crystal, case, method, remark, band center of the minority-spin W d impurity band in the conduction band relative to E_VBM [eV], E_min − E_VBM of the minority-spin W d level in the conduction band [eV], maximum energy of the minority-spin W d level within the conduction band above the VBM [eV], occupancy of the minority-spin W d level in the conduction band [%], percentage of the minority-spin W d level in the conduction band residing on the W atom [%]
rhombohedral (R3m) InGaZnO4 in which 4% of the Zn is replaced by W ([W] = 4.9×10²⁰ cm⁻³), "Ga, Zn in separate layers, ordered array of neutral dopants, undoped-host r2SCAN cell, site point group 3m, SOC off", LAK on r2SCAN geometries, not checked against measurements, 4.84, 4.54, 5.19, 0.0, 50
"W_Mg-doped MgZnO2 (Pmc2_1, 3.12% of Mg sites, 6.6×10^20 cm^-3)", "ordered alloy, neutral dopant supercell, cell not relaxed after doping (undoped r2SCAN lattice), m site, no spin-orbit", LAK on r2SCAN geometries, "not checked against measurements; another form is close in energy, and other methods may prefer it", 5.16, 4.94, 5.56, 0.0, 58